DFT results

theta-Al2O3, hafnium-hydrogen pair (Hf_{Al}–H_{i}), charge +1, spin 1/2, on the Al site with 6 O at a mean 1.93 Å, about Cs symmetry, nucleus: O with 4 Al at 1.79 to 2.00 Å, 2.48 Å from the atom with the most spin, mean of 2 alike
functional: DD-PBE0 on HSE06 geometries
remark: this charge is never the stable one
¹⁷O Fermi contact term: -10.7 MHz
A_dip(¹⁷O) (A∥ = A_iso + 2A_dip): -1.46 MHz
quadrupolar coupling constant χ of oxygen-17: -0.92 MHz
∫(ρ↑ − ρ↓) dV over the atom's Voronoi cell: 0.009 electrons

monoclinic HfO2 [No. 14], lutetium-titanium pair (Lu_{Hf}–Ti_{Hf}), charge 0, spin 1/2, about C1 symmetry, nucleus: O with 1 Ti at 2.08 Å and 2 Hf at 2.23 to 2.27 Å, with the most spin
functional: DD-PBE0 on HSE06 geometries
¹⁷O Fermi contact term: -45.8 MHz
A_dip(¹⁷O) (A∥ = A_iso + 2A_dip): -120 MHz
quadrupolar coupling constant χ of oxygen-17: -13.5 MHz
∫(ρ↑ − ρ↓) dV over the atom's Voronoi cell: 0.808 electrons

monoclinic ZrO2, iridium-for-zirconium substitution, charge -2, spin 1/2, about C1 symmetry, nucleus: O with 3 Zr at 2.05 to 2.14 Å, 3.11 Å from the atom with the most spin
functional: HSE06 hybrid DFT
remark: this charge is never the stable one
¹⁷O Fermi contact term: -2.88 MHz
A_dip(¹⁷O) (A∥ = A_iso + 2A_dip): -0.87 MHz
quadrupolar coupling constant χ of oxygen-17: -0.71 MHz
quadrupolar asymmetry parameter η_Q: 0.78
∫(ρ↑ − ρ↓) dV over the atom's Voronoi cell: 0.005 electrons
PAW-sphere p spin population of the atom: 0.003 electrons